Simulation summary

HfTi3Si2Ge2 (space group #69)
functional: PBEsol
remark: doubtful: the cell and its end members may not have kept one structure
mixing enthalpy with respect to Pmmm Ti2SiGe and Pmmm Hf2SiGe: 17.77 meV/atom

Hf3TiSi2Ge2 (space group #69)
functional: LDA
remark: doubtful: it includes the strain energy of another functional's geometry
mixing enthalpy with respect to Pmmm Ti2SiGe and Pmmm Hf2SiGe: 18.68 meV/atom